r2SCAN+rVV10 run on slab model of the tetragonal Hf₀.₅Zr₀.₅O₂ (100) surface (P42/nmc, free-standing, 8 cation layers), 4 H₂O adsorbed on each side of the slab per 37 Å² cell, Hf and Zr on alternating planes, indexed to a 3.6 × 3.6 × 5.2 Å bulk cell (remark: not checked against measurements; some molecules are loosely bound and turn easily; sensitive to the arrangement of H; the k-mesh can miss a band edge) finished: ionisation energy (mean of both faces) = 7.34 eV, electron affinity (mean of both faces) = 2.46 eV, calculated band gap (counting any surface states) = 4.9 eV
ωB97M-V//ωB97X-D3(BJ) run on gas-phase dissociation CH2NHMe⁺ → CH2=NH⁺ + CH3, parent molecule: methylaminomethyl radical (remark: not checked against measurements) finished: dissociation energy at 0 K = 4.89 eV
LAK ΔSCF on r2SCAN geometries run on a-GaZnO (Ga:Zn = 5:1), O atom (neighbours Ga at 1.81 Å (which has 4 O), Ga at 1.93 Å (5 O), Ga at 1.95 Å (5 O)), pristine, quenched model 2 (remark: not checked against measurements; a learned potential made the glass) finished: core-level O 1s binding-energy shift (relative to its element's mean in the defect-free film) = -0.14 eV
optB88-vdW//r2SCAN+rVV10 run on clean (110) facet of Mo, inhibitor layer of butyltrihydroxysilane (bound by Si(nBu)(OH)3 → SiC4H11O3* + ½ H2), surface cell area 1.54 nm² (remark: r2SCAN+rVV10 missed its lab check on layers' densities and losses; its electronic state is in doubt) finished: reaction energy per added molecule (from 3.9 to 4.6 per nm²) = -2.69 eV, reaction energy per added molecule (from 4.6 to 5.2 per nm²) = -1.54 eV, reaction energy per added molecule (from 5.2 to 5.9 per nm²) = -0.55 eV